Calculated properties

Task: estimate the linear response in r2SCAN result for MoRh8 (P-6m2).
Answer: electron-phonon mass enhancement parameter λ at the r2SCAN level 0.45

Task: estimate the linear response in r2SCAN result for Ta$_{2}$NbC$_{3}$ (#71).
Answer: electron-phonon mass enhancement parameter λ at the r2SCAN level 0.89

Task: estimate the linear response in r2SCAN result for Ti$_{2}$NbMo (#44).
Answer: electron-phonon mass enhancement parameter λ at the r2SCAN level 1.01

Q: What does linear response in r2SCAN give for La$_{3}$Rh$_{4}$Zn$_{4}$ (#71)?
A: The electron-phonon mass enhancement parameter λ at the r2SCAN level is 0.62.